DFT results

formula  space group  case  method  formation energy [eV]
wurtzite MgTe  P63mc  neutral Mg vacancy, Mg-rich  r²SCAN+rVV10  4.49
double perovskite Sr2NiIrO6  #14  neutral vacancy on the strontium sublattice (V_Sr), Sr-rich  r²SCAN+U  8.83
olivine Mn2GeS4  -  neutral vacancy on the manganese sublattice (V_Mn), site 4c at 0.27 0.25 -0.01, Mn-rich  r²SCAN  3.00
La5Ni2Al3  #63  neutral vacancy on the nickel sublattice (V_Ni), Ni-rich  r²SCAN  1.31
Li8Pb3  R-3m  neutral Pb vacancy, site 6c at 0 0 0.45, Pb-rich  r²SCAN  1.42
BaSnF6  R-3  neutral Sn vacancy, Sn-rich  r²SCAN  16.28
Zr5CuSn3  #193  neutral vacancy on the copper sublattice (V_Cu), Cu-rich  r²SCAN  0.47
Mo2BC  #63  neutral vacancy on the carbon sublattice (V_C), C-rich  r²SCAN  -0.02
Sc5Al2Te2  #64  neutral vacancy on the scandium sublattice (V_Sc), site 16g at 0.13 0.17 0.33, Sc-rich  r²SCAN  1.82
TiV3N4  #221  neutral vacancy on the titanium sublattice (v_Ti), Ti-rich  r²SCAN  3.87
MgZnSe2  #115  neutral vacancy on the magnesium sublattice (V_Mg), Mg-rich  r²SCAN+rVV10  5.35
wolframite-type MnMoO4  #13  neutral vacancy on the manganese sublattice (V_Mn), Mn-rich  r²SCAN+U  5.17
AuAl5Te8  #111  neutral vacancy on the gold sublattice (V_Au), Au-rich  r²SCAN+rVV10  0.15
RbUO2(NO3)3  #167  neutral vacancy on the uranium sublattice (V_U), U-rich  r²SCAN  15.62
perovskite CaFeO3  #62  neutral vacancy on the iron sublattice (V_Fe), Fe-rich  r²SCAN+U  6.73
triclinic BiTaO4  -  neutral vacancy on the tantalum sublattice (V_Ta), site 2i at 0.26 0.68 0.31, Ta-rich  r²SCAN  14.43
Cr2B  Fddd  neutral Cr vacancy, site 16g at 0.12 0.12 0.54, Cr-rich  r²SCAN  3.01
NbRh  #123  neutral vacancy on the rhodium sublattice (V_Rh), Rh-rich  r²SCAN  3.09
chalcostibite CuSbS2  -  neutral vacancy on the sulfur sublattice (V_S), site 4c at 0.38 0.25 0.6, S-rich  r²SCAN+rVV10  2.07
PbFCl-type LaOCl  -  neutral vacancy on the chlorine sublattice (V_Cl), Cl-rich  r²SCAN  4.65
SrTi4O8  #2  neutral vacancy on the oxygen sublattice (V_O), site 2i at 0.32 0.19 0.33, O-rich  r²SCAN+U  6.14
orthorhombic Sr2Si  -  neutral vacancy on the silicon sublattice (V_Si), Si-rich  r²SCAN  2.33
SrCa2LaPt  #123  neutral vacancy on the platinum sublattice (V_Pt), Pt-rich  r²SCAN  2.75
HgCd5O6  C2/m  neutral Hg vacancy, Hg-rich  r²SCAN  2.27
Gd3CuO6  P-1  neutral Gd vacancy, site 2i at 0.39 0.47 0.73, Gd-rich  r²SCAN  11.97
AlTi3N4  #221  neutral vacancy on the nitrogen sublattice (V_N), site 1b at 0.5 0.5 0.5, N-rich  r²SCAN  2.63
CaSnO3  #148  neutral vacancy on the oxygen sublattice (V_O), O-rich  r²SCAN  4.76
MgGeTeO6  #163  neutral vacancy on the magnesium sublattice (V_Mg), Mg-rich  r²SCAN  11.29
1T-NbS2  -  neutral vacancy on the niobium sublattice (V_Nb), Nb-rich  r²SCAN+rVV10  4.14
α-GeTe  -  neutral vacancy on the germanium sublattice (V_Ge), Ge-rich  r²SCAN+rVV10  0.16
Ta3Al2C  #213  neutral vacancy on the carbon sublattice (V_C), C-rich  r²SCAN  1.84
Nb7B4C4  Immm  neutral C vacancy, site 4j at 0.5 0 0.28, C-rich  r²SCAN  1.22